DFT results

Formula & Space group & Method & Remark & Magnetic moment [μB/atom] \\
\hline
monoclinic Ba1 Fe4 Gd1 O7 & P2_1 & r2SCAN+U & - & 0.5 \\
monoclinic Mg1 Na2 S4 Sn1 & C2 & r2SCAN+rVV10 & - & 0.0 \\
MnNb3S6 & P6322 & r²SCAN & - & 0.4 \\
monoclinic Cd1 Cu2 Se3 Si1 Te1 & Cm & HSE & - & 0.0 \\
monoclinic Mn3 Pt7 & C2/m & r²SCAN & - & 0.0 \\
hexagonal K1 Ni3 S3 & P6_3/m & r2SCAN+rVV10 & - & 0.0 \\
rhombohedral C1 Hf2 N1 & R-3m & r²SCAN & - & 0.0 \\
tetragonal Ta3 Te2 & I4/mmm & vdW-DF-cx & - & 0.0 \\
tetragonal Li1 Se4 Sn3 & I4/mmm & r2SCAN+rVV10 & - & 0.0 \\
Ba2IrGa & R3m & r2SCAN+rVV10 & the magnetic order is undecided & 0.1 \\
monoclinic Ni2 Ru1 & C2/m & r²SCAN & - & 0.4 \\
rhombohedral Cd4 S5 Zn1 & R3m & HSE & - & 0.0 \\